{"formula": "the reaction Al(CH3CH(CH2)CH3)3* → Al(CH3CH(CH2)CH3)2* + CH3CH(CH2)CH3* on Al/Cu-terminated η2-CuAl(001) (axes b < c < a)", "xc": "harmonic transition-state theory on rev-vdW-DF2", "remark": "this method missed its lab check on barriers; a pose with a barely broken bond is lower", "200 °C forward rate constant, log10(k/s⁻¹)": 10.5, "300 °C forward rate constant, log10(k/s⁻¹)": 10.8, "400 °C forward rate constant, log10(k/s⁻¹)": 11.1}
{"formula": "dissociation of adsorbed Ni(cyclo[C(CHCH₃)CHCHCHCH]) into Ni* and cyclo[C(CHCH₃)CHCHCHCH]* on Ni(111)", "xc": "harmonic transition-state theory on r2SCAN+rVV10//rev-vdW-DF2", "remark": "the same calculation in rev-vdW-DF2 missed its lab check on barriers; an adsorbate's ring lies on the surface, and has nearly left its metal", "200 °C forward rate constant, log10(k/s⁻¹)": 9.2, "300 °C forward rate constant, log10(k/s⁻¹)": 9.8, "400 °C forward rate constant, log10(k/s⁻¹)": 10.2}
{"formula": "SiBr₂* → SiBr* + Br* on the Mo/Si-terminated (110) surface of tetragonal MoSi₂", "xc": "harmonic transition-state theory on r2SCAN+rVV10//rev-vdW-DF2", "remark": "the same calculation in rev-vdW-DF2 missed its lab check on barriers", "200 °C forward rate constant, log10(k/s⁻¹)": 8.7, "300 °C forward rate constant, log10(k/s⁻¹)": 9.4, "400 °C forward rate constant, log10(k/s⁻¹)": 9.9, "log10(k_rev/s⁻¹) at 300 °C, per site at unit coverages": 7.7, "reactive sticking coefficient at 300 °C (log10)": 0.0}
{"formula": "decomposition of chemisorbed or physisorbed CH₂CHCHC to surface-bound CHCHCHC and H on Al/Ru-terminated RuAl(110)", "xc": "harmonic transition-state theory on RPBE//rev-vdW-DF2", "200 °C forward rate constant, log10(k/s⁻¹)": 10.4, "300 °C forward rate constant, log10(k/s⁻¹)": 10.9, "400 °C forward rate constant, log10(k/s⁻¹)": 11.2, "log10(k_rev/s⁻¹) at 300 °C, per site at unit coverages": 7.3}
{"formula": "MoO₂Cl₂* dissociation to MoOCl₂* + O* on the (110) face of Si-terminated Mo₃Si carrying 7.4 CH₃ per nm²", "case": "periodic surface cell of 1.35 square nanometres", "xc": "harmonic transition-state theory on rev-vdW-DF2", "remark": "this method missed its lab check on clean surfaces' barriers; the surface itself rearranges; the layer rearranges into a higher form than its reference, and a lower one may exist; the layer has a lower arrangement that the search missed; the barrier may be far too high, as the path may not begin at the reactant's lowest pose; the barrier may be far too high, as the top wasn't joined to the reactant; no saddle, as the path falls straight to the products; may be too fast, as any rise to the separated fragments isn't counted", "200 °C forward rate constant, log10(k/s⁻¹)": 4.6, "300 °C forward rate constant, log10(k/s⁻¹)": 6.0, "400 °C forward rate constant, log10(k/s⁻¹)": 6.9}
{"formula": "bond scission of adsorbed CHCCHCHO that gives CHCHCCH* and O* on platinum (111)", "xc": "harmonic transition-state theory on r2SCAN+rVV10//rev-vdW-DF2", "remark": "the same calculation in rev-vdW-DF2 missed its lab check on barriers", "200 °C forward rate constant, log10(k/s⁻¹)": -5.4, "300 °C forward rate constant, log10(k/s⁻¹)": -2.3, "400 °C forward rate constant, log10(k/s⁻¹)": 0.0, "log10(k_rev/s⁻¹) at 300 °C, per site at unit coverages": 0.8}
{"formula": "the reaction CH3CH2I* → CH3CHI* + H* on Ir(111) precovered with 1.9 hfac per nm²", "case": "1.61 nm² cell, hfac: hexafluoroacetylacetonate", "xc": "harmonic transition-state theory on RPBE//rev-vdW-DF2", "remark": "the reactant is unbound in this method, so this means little", "200 °C forward rate constant, log10(k/s⁻¹)": 2.2, "300 °C forward rate constant, log10(k/s⁻¹)": 3.9, "400 °C forward rate constant, log10(k/s⁻¹)": 5.1}
{"formula": "TiF₄* dissociation to TiF₃* + F* on the (110) face of Al-terminated Al₃Ti carrying 3.6 CH₃CH(CH₂)CH₃ per nm²", "case": "periodic surface cell of 1.4 square nanometres", "xc": "harmonic transition-state theory on RPBE//rev-vdW-DF2", "remark": "the saddle has no imaginary mode on a rigid slab; the layer rearranges into a higher form than its reference, and a lower one may exist; may be too fast, as any rise to the separated fragments isn't counted; the reactant is unbound in this method, so this means little", "200 °C forward rate constant, log10(k/s⁻¹)": 2.6, "300 °C forward rate constant, log10(k/s⁻¹)": 4.4, "400 °C forward rate constant, log10(k/s⁻¹)": 5.7}
{"formula": "transfer of one chlorine atom from Al(CH₃)₂Cl* to the surface, leaving Al(CH₃)₂*, on Al/Ir-terminated IrAl(110) at an initial coverage of 3.9 Al* per nm²", "case": "periodic surface cell of 1.02 square nanometres", "xc": "harmonic transition-state theory on r2SCAN+rVV10//rev-vdW-DF2", "remark": "the same calculation in rev-vdW-DF2 missed its lab check on clean surfaces' barriers; it may split as it lands; may be too fast, as any rise to the separated fragments isn't counted", "200 °C forward rate constant, log10(k/s⁻¹)": 8.9, "300 °C forward rate constant, log10(k/s⁻¹)": 9.7, "400 °C forward rate constant, log10(k/s⁻¹)": 10.2}
{"formula": "the reaction AlH(Cp)* → AlH* + (Cp)* on Al-terminated D023-ZrAl3(110)", "xc": "harmonic transition-state theory on rev-vdW-DF2", "remark": "this method missed its lab check on barriers", "200 °C forward rate constant, log10(k/s⁻¹)": 7.8, "300 °C forward rate constant, log10(k/s⁻¹)": 8.7, "400 °C forward rate constant, log10(k/s⁻¹)": 9.3, "log10(k_rev/s⁻¹) at 300 °C, per site at unit coverages": 10.1}
{"formula": "reaction TaH(Cp)* → TaH* + (Cp)* on N-terminated ε-TaN(10-11)", "xc": "harmonic transition-state theory on r2SCAN+rVV10//rev-vdW-DF2", "remark": "the same calculation in rev-vdW-DF2 missed its lab check on barriers; a much lower path may exist; only an estimate, as no saddle converged", "200 °C forward rate constant, log10(k/s⁻¹)": -11.4, "300 °C forward rate constant, log10(k/s⁻¹)": -7.1, "400 °C forward rate constant, log10(k/s⁻¹)": -4.1, "log10(k_rev/s⁻¹) at 300 °C, per site at unit coverages": 2.6}
{"formula": "reaction Rh(Cp)* → Rh(cyclo[CCHCHCHCH])* + H* on Rh(100)", "xc": "harmonic transition-state theory on RPBE//rev-vdW-DF2", "200 °C forward rate constant, log10(k/s⁻¹)": -1.3, "300 °C forward rate constant, log10(k/s⁻¹)": 1.1, "400 °C forward rate constant, log10(k/s⁻¹)": 2.7}